Computed values

## unmodified tantalum (110), ordered monolayer of the phosphonic acid C6H2F5O3P (R-PO(OH)2 → RPO3H* + ½ H2, R = pentafluorophenyl), 3.26 molecules/nm², 2 per cell
rev-vdW-DF2 results
remark: this kind of calculation missed its lab check; such tilts were far too large
average tail tilt angle from the surface normal: 34.5 degrees

## bare Pd(111), ordered monolayer of the phosphonic acid C6H7O3P (R-PO(OH)2 → RPO3H* + ½ H2, R = phenyl), 3.81 molecules per nm², 2 per cell
rev-vdW-DF2 results
remark: this kind of calculation missed its lab check; r2SCAN+rVV10's magnetism here may be an artefact; such tilts were far too large
average tail tilt angle from the surface normal: 33 degrees

## bare (100) surface of TiN, ordered monolayer of the phosphonic acid C18H39O3P (R-PO(OH)2 → RPO3H* + ½ H2, R = octadecyl), 3.2 molecules/nm², 2 per cell
rev-vdW-DF2 results
remark: this kind of calculation missed its lab check; such tilts were far too large
average tail tilt angle from the surface normal: 56 degrees

## bare MgO(100), ordered monolayer of the amine C4H11N (R-NH2 → RNH2*, R = butyl), 4.55 molecules per nm², 2 per cell
rev-vdW-DF2 results
remark: this kind of calculation missed its lab check; such tilts were far too large
average tail tilt angle from the surface normal: 40 degrees

## bare rutile SnO2(110), ordered monolayer of the carboxylic acid C12H24O3 (R-COOH → RCOO* + H*, R = 11-hydroxyundecyl, H* on a surface anion), 3.11 molecules/nm², 2 per cell
rev-vdW-DF2 results
remark: this kind of calculation missed its lab check; sensitive to the slab's thickness; such tilts were far too large
average tail tilt angle from the surface normal: 58 degrees